Computed values

compound	symmetry	case	functional	remark	result
cubic nickel	Fm$\bar{3}$m, No. 225	substitutional Al (Ni site) at the 1/2⟨110⟩ dislocation of edge character, 1/2⟨110⟩(111) slip system, dislocation line along ⟨112⟩, one defect every 8.7 Å along the dislocation	RPBE	the same calculation in r2SCAN missed its lab check	E$_b$ to the dislocation, positive if attractive 0.16 eV
gaseous GeCl2Br2	-	name: dibromodichlorogermane	B2GP-PLYP-D3(BJ)//ωB97X-D3(BJ)	-	ionization energy without geometry relaxation 10.97 eV
gaseous SnF(NH2)	-	name: amidofluorotin	ωB97M-V//ωB97X-D3(BJ)	-	Sn 5p contribution to the orbital occupied by the extra electron at the optimized anion geometry 94 %; root-mean-square orbital radius r$_{rms}$ of the excess electron (relaxed anion) 2.2 angstrom
OH-terminated a-HfO$_2$ (6.7 groups/nm²) with MoOCl$_4$ dissociatively chemisorbed as MoOCl$_3$* + Cl*	-	reaction MoOCl3* + H2 → MoHOCl2* + HCl, lateral cell area: 1.19 nm²	optB88-vdW//r2SCAN+rVV10	not checked against measurements; one patch of a glass that a learned potential made; other bonds change too; the precursor's own reaction is doubtful; the reference surface relaxed to a lower form	reaction energy to the adsorbed products, relative to the separated reactants 0.70 eV; reaction energy from the separated reactants to the separated products 1.07 eV; by-product desorption energy 0.36 eV